LaPtSbO₆ in P-31c, #163
functional: r2SCAN+rVV10
calculated energy gap: 2.83 eV

Bi₂SbSe₄ in Imma, #74
functional: GFN1-xTB (tight binding)
remark: doubtful: it relaxed to a cell whose proportions differ from the given one's by over 8%
isotropic shear modulus μ (Hill approximation): 20.57 GPa
modulus of elasticity (Hill average): 56.04 GPa
VRH Poisson's ratio: 0.362
isotropic aggregate VP: 3.498 km/s
S-wave velocity of the polycrystalline material: 1.624 km/s
Debye temperature derived from elastic moduli: 183.8 K

HfTiW2C3 in Cm, on the lattice of TiNbW2C3
functional: GGA-PBEsol
DOS near EF (about ±0.2 eV): 0.331 states/eV per atom

cubic strontium titanium oxide
functional: LAK
median optical transition energy E_med: 6.435 eV

AgBGeO₄ in I-4, #82
functional: SCAN
photon energy at which the absorption coefficient reaches 10 μm⁻¹: 5.011 eV
power reflection coefficient at 589 nm: 8.955 %
index of refraction at 589 nm: 1.854
extinction coefficient k at 589 nm: 0.000
index of refraction at 193 nm: 1.945
extinction coefficient k at 193 nm: 0.380

As2Sb2Se3Te3 in Pm
functional: r²SCAN
calculated energy gap: 0.00 eV

AuZn₂ in Immm, #71
functional: PBEsol+D3+SOC
DOS near EF (about ±0.2 eV): 0.260 states/eV per atom
average electron speed at the Fermi level: 11.42 10⁵ m/s

ZrNiAuSi2 in I-4m2
functional: AM05
formation energy per atom: -0.61 eV/atom

CIP in Pmmn, #59
functional: PET-OMat-S+D3(BJ) (machine-learned potential)
remark: without LO-TO splitting
highest Γ-point phonon frequency: 1407 cm-1

SbS2 in C2/m
functional: rev-vdW-DF2
remark: doubtful
hole conductivity effective mass (directional harmonic mean): 0.295 m_0

TlInF₆ in R-3, #148, on the lattice of TlGaF6
functional: GGA-PBEsol
CBM effective mass: 0.49 m_0

Ca₆Mg₂CN in P4/mmm, #123, at 2 GPa
functional: HSE06
calculated energy gap: 0.00 eV

MnP-type PdSi in Pnma
functional: r²SCAN
formation energy per atom: -0.52 eV/atom
experiment: formation enthalpy -57.7 kJ/mol (298 K)

Co₂AlSn₂ in P-3m1, #164, +2% biaxial strain in the (10-10) plane
functional: HSE06
calculated energy gap: 0.00 eV

carbon ditelluride (CTe₂) in P4₂/mnm, #136
functional: r2SCAN+D3(BJ)
calculated energy gap: 0.90 eV

Ba2HfSe4 in P21/m
functional: HSE06
minimum distance from Ba to its nearest neighbors: 3.281 Å
first-shell Ba bond distance (max.): 3.828 Å

Mg₂CdZn₂S₅ in I-4m2, #119
functional: WC
hole conductivity effective mass (directional harmonic mean): 0.836 m_0
isotropic shear modulus μ (Hill approximation): 21.44 GPa
modulus of elasticity (Hill average): 58.41 GPa
elastic modulus C11: 106.7 GPa
elastic modulus C12: 41.93 GPa

Al5Ga3N8 in C222, -0.75% uniaxial strain along [100]
functional: HSE06
lattice constant a: 5.757 Å
b lattice parameter: 8.249 Å
lattice parameter c: 5.797 Å
crystallographic density Dx: 5.503 g/cm3
average nearest-neighbor distance ⟨dNN⟩: 2.025 Å
minimum distance from Ga to its nearest neighbors: 2.038 Å

Sc₂Al₃SiGe in P1, #1
functional: HSE06
calculated energy gap: 0.00 eV

La2Pd2Au3 in C2/m
functional: r²SCAN
formation energy per atom: -0.85 eV/atom

Sc₃Ir₂Ag₃ in P-62m, #189
functional: LDA (VWN)
DOS near EF (about ±0.2 eV): 0.479 states/eV per atom

Hf₄Ni₃ in P6/mmm, #191, on the lattice of Ta4Ni3
functional: BEEF-vdW
DOS near EF (about ±0.2 eV): 0.677 states/eV per atom

Ba2AlTaO6 in Fm-3m
functional: HSE06+BSE
lowest direct exciton binding energy: 0.960 eV
index of refraction n at a wavelength of 589 nm accounting for electron-hole attraction: 2.135

Ca₂TaSnO₆ in R3, #146
functional: MACE-MPA-0 (machine-learned potential)
isotropic shear modulus μ (Hill approximation): 40.33 GPa
modulus of elasticity (Hill average): 106.0 GPa
elastic modulus C11: 190.4 GPa
elastic modulus C12: 88.87 GPa
elastic modulus C13: 58.08 GPa
elastic modulus C33: 111.8 GPa